Simulation summary

Ta3NbNi12 (space group P4/mmm), interstitial C
functional: DFT (r2SCAN)
binding energy Eb of one inserted C atom: -1.17 eV
excess volume of the cell with one added C atom over the pristine cell: 9.2 Å3
change in total magnetic moment of the cell on adding one C atom: 0.00 Bohr magnetons

ScNi4Ge2 (space group P42/mnm), interstitial C
functional: DFT (r2SCAN)
binding energy Eb of one inserted C atom: -1.72 eV
excess volume of the cell with one added C atom over the pristine cell: 8.4 Å3
change in total magnetic moment of the cell on adding one C atom: 0.00 Bohr magnetons

Y6Pd16Si7 (space group Fm-3m), C_{i}
functional: DFT (r2SCAN)
binding energy Eb of one inserted C atom: 0.40 eV
excess volume of the cell with one added C atom over the pristine cell: -1.3 Å3
change in total magnetic moment of the cell on adding one C atom: 0.00 Bohr magnetons

orthorhombic NiGe (space group Pnma), interstitial C
functional: r²SCAN-L
remark: in a cell of 16 atoms
binding energy Eb of one inserted C atom: -3.01 eV
excess volume of the cell with one added C atom over the pristine cell: 11.1 Å3

MgNi4As2 (space group P4_2/mnm), C_{i}
functional: DFT (r2SCAN)
binding energy Eb of one inserted C atom: -1.93 eV
excess volume of the cell with one added C atom over the pristine cell: 12.9 Å3
change in total magnetic moment of the cell on adding one C atom: 0.00 Bohr magnetons

ScNi4Si (space group Cmmm), C_{i}
functional: DFT (r2SCAN)
binding energy Eb of one inserted C atom: -1.61 eV
excess volume of the cell with one added C atom over the pristine cell: 10.2 Å3
change in total magnetic moment of the cell on adding one C atom: 0.00 Bohr magnetons

UCo3B2 (space group P6/mmm), C_{i}
functional: DFT (r2SCAN)
binding energy Eb of one inserted C atom: -1.49 eV
excess volume of the cell with one added C atom over the pristine cell: 7.7 Å3
change in total magnetic moment of the cell on adding one C atom: 0.21 Bohr magnetons

Ni2GaAl (space group Fm-3m), interstitial C
functional: DFT (r2SCAN)
binding energy Eb of one inserted C atom: -2.89 eV
excess volume of the cell with one added C atom over the pristine cell: 10.4 Å3
change in total magnetic moment of the cell on adding one C atom: 0.00 Bohr magnetons

Ni3Ge2 (space group R-3m), C_{i}
functional: DFT (r2SCAN)
binding energy Eb of one inserted C atom: -1.96 eV
excess volume of the cell with one added C atom over the pristine cell: 12.6 Å3
change in total magnetic moment of the cell on adding one C atom: 0.00 Bohr magnetons

Ta6Pd16Al7 (space group Fm-3m), interstitial C
functional: DFT (LDA)
binding energy Eb of one inserted C atom: 2.61 eV
excess volume of the cell with one added C atom over the pristine cell: 1.0 Å3
change in total magnetic moment of the cell on adding one C atom: 0.00 Bohr magnetons

TaPd9In2 (space group P4/mmm), C_{i}
functional: DFT (r2SCAN)
binding energy Eb of one inserted C atom: -1.09 eV
excess volume of the cell with one added C atom over the pristine cell: 6.8 Å3
change in total magnetic moment of the cell on adding one C atom: 0.00 Bohr magnetons

CaNi4Sn2 (space group I4/mcm), C_{i}
functional: DFT (r2SCAN)
binding energy Eb of one inserted C atom: -1.68 eV
excess volume of the cell with one added C atom over the pristine cell: 13.5 Å3
change in total magnetic moment of the cell on adding one C atom: 0.00 Bohr magnetons

cubic Laves phase LaNi2, C_{i}
functional: DFT (r2SCAN)
binding energy Eb of one inserted C atom: 0.27 eV
excess volume of the cell with one added C atom over the pristine cell: 10.4 Å3
change in total magnetic moment of the cell on adding one C atom: 0.00 Bohr magnetons

Zr6Pd16Al7 (space group Fm-3m), C_{i}
functional: DFT (r2SCAN)
binding energy Eb of one inserted C atom: 1.56 eV
excess volume of the cell with one added C atom over the pristine cell: -0.9 Å3
change in total magnetic moment of the cell on adding one C atom: 0.00 Bohr magnetons

Ni3In2Ge (space group P6/mmm), C_{i}
functional: DFT (r2SCAN)
binding energy Eb of one inserted C atom: -2.69 eV
excess volume of the cell with one added C atom over the pristine cell: 15.1 Å3
change in total magnetic moment of the cell on adding one C atom: -3.95 Bohr magnetons

Ni2GaGe (space group P2_1), C_{i}
functional: DFT (r2SCAN)
binding energy Eb of one inserted C atom: -3.69 eV
excess volume of the cell with one added C atom over the pristine cell: 11.8 Å3
change in total magnetic moment of the cell on adding one C atom: 0.00 Bohr magnetons

Ho3Ni6Si2 (space group Im-3m), C_{i}
functional: DFT (r2SCAN)
remark: 4f moments left out
binding energy Eb of one inserted C atom: 0.42 eV
excess volume of the cell with one added C atom over the pristine cell: 0.8 Å3
change in total magnetic moment of the cell on adding one C atom: 0.00 Bohr magnetons